Computed values

1. surface reaction SiHI3(a) → SiI3(a) + H(a) on the Si termination of HfSi(210) (unit cell axes b < c < a): harmonic transition-state theory on r2SCAN+rVV10//rev-vdW-DF2 (remark: the same calculation in rev-vdW-DF2 missed its lab check on barriers; an adsorbate has partly split; it probably has a faster way to split; only an estimate, as no saddle converged; further bonds break past the saddle) 200 °C forward rate constant, log10(k/s⁻¹) 3.0, 300 °C forward rate constant, log10(k/s⁻¹) 4.8, 400 °C forward rate constant, log10(k/s⁻¹) 6.0, log10 of the site-normalized backward rate constant in s⁻¹ at unit coverages, 300 °C 1.6
2. (CH3)2NNH2* → CH3N(CH2)NH2* + H* step on the (0001) facet of Ru precovered with 1.3 DMBD per nm², 1.59 nm² cell, dmbd: 2,3-dimethylbutadiene: harmonic transition-state theory on r2SCAN+rVV10//rev-vdW-DF2 (remark: the same calculation in rev-vdW-DF2 missed its lab check on clean surfaces' barriers; may be too fast, as any rise to the separated fragments isn't counted) 200 °C forward rate constant, log10(k/s⁻¹) 7.3, 300 °C forward rate constant, log10(k/s⁻¹) 8.3, 400 °C forward rate constant, log10(k/s⁻¹) 8.9
3. reaction H2O* + O* → 2 OH* on Ru/Si-terminated CsCl-type RuSi(110) precovered with 14.4 Si per nm², slab area 0.97 × 10⁻¹⁴ cm² per cell: harmonic transition-state theory on optB88-vdW//rev-vdW-DF2 (remark: the same calculation in rev-vdW-DF2 missed its lab check on clean surfaces' barriers; the surface itself rearranges) log10 of the forward reaction rate per site in s⁻¹ at unit coverages and 200 °C 6.6, log10 of the forward reaction rate per site in s⁻¹ at unit coverages and 300 °C 7.1, log10 of the forward reaction rate per site in s⁻¹ at unit coverages and 400 °C 7.5
4. the reaction CO2* → CO* + O* on Al-terminated NiAl(100): harmonic transition-state theory on RPBE//rev-vdW-DF2 200 °C forward rate constant, log10(k/s⁻¹) 6.5, 300 °C forward rate constant, log10(k/s⁻¹) 7.7, 400 °C forward rate constant, log10(k/s⁻¹) 8.5, log10 of the site-normalized backward rate constant in s⁻¹ at unit coverages, 300 °C 2.4, reactive sticking coefficient at 300 °C (log10) 0.0